La2RhZn4Ga3 in No. 115 | r²SCAN | ε′(633 nm): -6.5 | Im(ε) at 633 nm: 21
Cs2Pb2SeS2 in C2/m | r²SCAN+rVV10 | mean atomic volume: 34.8 Å³/atom
Ba2YF8 in No. 12 | r²SCAN | electric field gradient (EFG) Vzz at barium nuclei: -8.09 ×10²¹ V/m² | EFG asymmetry (Ba): 0.78 | modulus of the barium nuclear quadrupole coupling e²Qq/h: 46.1 MHz | highest-frequency Ba NQR line: 25.3 MHz | electric field gradient (EFG) Vzz at yttrium nuclei: 9.92 ×10²¹ V/m² | EFG asymmetry (Y): 0.34
Cu6GaO8Cl in No. 225 | r²SCAN | dNN(Cu–O): 1.88 Å | dNN(Ga–O): 2.16 Å | dNN(Cu–Cl): 3.17 Å
Nb4MoRu3 in No. 47 | r²SCAN | bare intraband plasma frequency ħω_p: 4.59 eV | minimum unscreened plasma energy over polarizations: 3.62 eV | lowest plasmon energy ħω_pl: 10.59 eV | percentage of solar radiation absorbed by an opaque slab: 37 % | visible light transmission (VLT) through a 10 nm film: 10 % | energy width ΔE of the hyperbolic window: 0.00 eV
Rb2Mg2SeS2 in No. 12 | HSE06 | theoretical minimum direct energy gap: 2.68 eV | theoretical band gap in the presence of spin-orbit coupling: 2.62 eV
FePS in No. 10 | r²SCAN | nearest-neighbour spacing d(P–P): 2.18 Å | dNN(Fe–S): 2.21 Å
CuSeO4 in No. 20 | r²SCAN | hole effective mass along b: 2.8 m0 | hole effective mass along c: 3.6 m0 | mh* along a: 15 m0
Ca2CuSn in No. 123 | r²SCAN | dNN(Ca–Cu): 3.08 Å | dNN(Ca–Sn): 3.31 Å
Nb2Pd8In in No. 12 | r²SCAN | electric field gradient (EFG) Vzz at niobium nuclei: 1.94 ×10²¹ V/m² | EFG asymmetry (Nb): 0.34 | modulus of the niobium nuclear quadrupole coupling e²Qq/h: 15.0 MHz | highest-frequency Nb NQR line: 2.48 MHz | electric field gradient (EFG) Vzz at indium nuclei: -5.81 ×10²¹ V/m² | EFG asymmetry (In): 0.06
InAlO3 in No. 194 | r²SCAN | electric field gradient (EFG) Vzz at indium nuclei: 6.77 ×10²¹ V/m² | EFG asymmetry (In): 0.00 | modulus of the indium nuclear quadrupole coupling e²Qq/h: 126 MHz | highest-frequency In NQR line: 21.1 MHz | electric field gradient (EFG) Vzz at aluminum nuclei: -1.92 ×10²¹ V/m² | EFG asymmetry (Al): 0.00
Ni3OF5 in No. 1 | HSE06 | theoretical minimum direct energy gap: 2.81 eV